Simulation summary

Y4Cu2AuZn (R-3m, rhombohedral) | r2SCAN meta-GGA | mean net atomic charge of Y from Bader analysis 1.56 e | mean net atomic charge of Cu from Bader analysis -1.39 e | mean net atomic charge of Au from Bader analysis -2.08 e | mean net atomic charge of Zn from Bader analysis -1.39 e
PbYbCuSe3 (Cmcm, orthorhombic) | r2SCAN meta-GGA | d ln μ/d ln V of the magnetic moment μ -0.10 | bulk modulus B 43.3 GPa
Ta3O2 (Aem2, orthorhombic) | r2SCAN meta-GGA | Ta 5d projected DOS at the Fermi level (states/eV per Ta atom) 0.072 | O 2p projected DOS at the Fermi level (states/eV per O atom) 0.008
NaSH·H2O (C2/m, monoclinic) | r2SCAN+rVV10 | atomic volume 14.4 A^3/atom
Cd2P6O17 (P21/c) | r2SCAN meta-GGA | principal component of the electric field gradient at the cadmium site -6.40 ×10²¹ V/m² | (V_xx − V_yy)/V_zz at the Cd site 0.53
SrPtGa2Ge (Imm2, orthorhombic) | r2SCAN meta-GGA | atomic volume 20.0 A^3/atom
Sr4Zr3TiO12 (P-1, triclinic) | r2SCAN meta-GGA | elastic stiffness C44 95.5 GPa | elastic stiffness C55 93.5 GPa | elastic stiffness C66 88.6 GPa | elastic stiffness C14 0.1 GPa | elastic stiffness C15 1.3 GPa | elastic stiffness C16 0.7 GPa
Cs2MgVCl6 (P-3m1) | r2SCAN+U+rVV10 | principal component of the electric field gradient at the cesium site 3.56 ×10²¹ V/m² | (V_xx − V_yy)/V_zz at the Cs site 0.00 | Cs NQCC (absolute value) 0.296 MHz | highest Cs NQR frequency 0.063 MHz | principal component of the electric field gradient at the magnesium site -0.27 ×10²¹ V/m² | (V_xx − V_yy)/V_zz at the Mg site 0.00
Rb3V2Br9 (P63/mmc) | r2SCAN+U+rVV10 | spin splitting between the valence band edges 0.43 eV | spin splitting between the conduction band edges 1.14 eV
LiNi2TeO6 (R3) | r2SCAN+U | 2p-projected electron count per O site in the occupied bands 5.1 | occupied O 2p band center relative to the valence band maximum -3.06 eV
C9H8BrNO2 (P-1) | r2SCAN+rVV10 | conduction-band effective mass 6.30 mₑ
YCo12B6 (R-3m) | r2SCAN meta-GGA | unscreened plasma frequency 2.76 eV | √⟨v_F²⟩ 2.19 ×10⁵ m/s | interconnect figure of merit ρλ 16.9 ×10⁻¹⁶ Ω m² | ω_p,min 2.44 eV | maximum Drude plasma frequency 2.91 eV | product of resistivity and electron mean free path along the most favourable axis 16.7 ×10⁻¹⁶ Ω m²
Nb2MoO8 (P1, triclinic) | r2SCAN meta-GGA | electron DOS effective mass 1.4 mₑ | effective density of states for electrons at room temperature 4e+19 per cm³ | energy separation to the next conduction band 0.24 eV | hole mass 2.3 mₑ | DOS effective mass m*_DOS (holes) 3.8 mₑ | effective density of states in the valence band at room temperature 1.9e+20 per cm³
In2Sn2Bi (I4/mmm, tetragonal) | r2SCAN+rVV10 | mean net atomic charge of In from Bader analysis 0.16 e | mean net atomic charge of Sn from Bader analysis -0.06 e | mean net atomic charge of Bi from Bader analysis -0.19 e
FrLuPo2 (R-3m, rhombohedral) | r2SCAN+rVV10 | distance between the nearest lutetium and polonium atoms 3.13 angstrom | distance between the nearest francium and polonium atoms 3.89 angstrom
Cs5Au2OI (Immm, orthorhombic) | HSE06 hybrid DFT | calculated energy gap 2.00 eV
Ba2ScHO3 (P4/nmm, tetragonal) | r2SCAN meta-GGA | H NQCC (absolute value) 0.0034 MHz | highest H NQR frequency 0.0025 MHz
La3IrPt (C2/m, monoclinic) | r2SCAN meta-GGA | unscreened plasma frequency 2.51 eV | √⟨v_F²⟩ 3.41 ×10⁵ m/s | interconnect figure of merit ρλ 28.1 ×10⁻¹⁶ Ω m² | ω_p,min 2.31 eV | maximum Drude plasma frequency 2.73 eV | product of resistivity and electron mean free path along the most favourable axis 24.9 ×10⁻¹⁶ Ω m²
LaAgAs2 (Pbcm, orthorhombic) | r2SCAN meta-GGA | shear modulus G 41.5 GPa | tensile modulus 105 GPa | Poisson ratio (ν) 0.26 | crystal density 7.15 g cm⁻³ | bulk modulus B 72.3 GPa | A^U 0.11
Yb2HfH8 (Imm2, orthorhombic) | r2SCAN meta-GGA | 5d-projected electron count per Yb site in the occupied bands 1.8 | occupied Yb 5d band center relative to the valence band maximum -5.33 eV | 4f-projected electron count per Yb site in the occupied bands 13.8 | occupied Yb 4f band center relative to the valence band maximum -0.28 eV | 5d-projected electron count per Hf site in the occupied bands 2.9 | occupied Hf 5d band center relative to the valence band maximum -4.68 eV
GdBiOSe2 (P4/nmm, tetragonal) | r2SCAN+rVV10 | atomic volume 23.6 A^3/atom
Cu3NbTe3Se (R3m, rhombohedral) | r2SCAN+rVV10 | conduction-band effective mass 1.00 mₑ
ScNi6P4 (P-6m2, hexagonal) | r2SCAN meta-GGA | compression modulus 189 GPa
Zr3Ta3N (Fd-3m) | r2SCAN meta-GGA | reflectivity for light of wavelength 450 nm 56 % | reflectivity for light of wavelength 550 nm 53 % | reflectivity for light of wavelength 633 nm 56 % | reflectivity for light of wavelength 650 nm 57 %
ScIr5P (P4/mmm, tetragonal), iridium-193 Mössbauer spectra | r2SCAN meta-GGA | ⟨δ⟩ relative to Ir metal 0.06 mm/s
Sc2Ni2Sn (P4/mbm, tetragonal) | r2SCAN meta-GGA | ΔH_f -0.59 eV/atom
Sr5Zn6 (Cmmm, orthorhombic) | r2SCAN meta-GGA | elastic stiffness C44 14.7 GPa | elastic stiffness C55 15.7 GPa | elastic stiffness C66 10.8 GPa
C10H18CdN4O8 (C2/m, monoclinic) | r2SCAN+rVV10 | elastic stiffness C11 57.5 GPa | elastic stiffness C12 6.5 GPa | elastic stiffness C13 23.4 GPa | elastic stiffness C22 24.7 GPa | elastic stiffness C23 17.0 GPa | elastic stiffness C33 85.9 GPa
Sn3GeSe4 (P2/c, monoclinic) | r2SCAN+rVV10 | mean atoms-in-molecules (AIM) basin volume for Sn 23.6 Å^3 | mean atoms-in-molecules (AIM) basin volume for Ge 19.8 Å^3 | mean atoms-in-molecules (AIM) basin volume for Se 29.6 Å^3
Pd4Ge (Cmmm, orthorhombic) | r2SCAN meta-GGA | g(E_F) 0.38 per eV per atom
C3H3O3N2Br (P21/m, monoclinic) | r2SCAN+rVV10 | hole effective mass along the c axis 1.7 mₑ | hole effective mass along the b axis 2.4 mₑ
CaTaO2N (I4/mcm) | r2SCAN meta-GGA | conduction-band effective mass 0.38 mₑ